TaSnS₂Se₂ (space group Pm)
functional: rev-vdW-DF2
density of states within about 0.2 eV of the Fermi energy: 0.389 states/eV per atom
Hill shear modulus: 19.38 GPa
aggregate Young's modulus Y (VRH): 48.16 GPa
νH: 0.242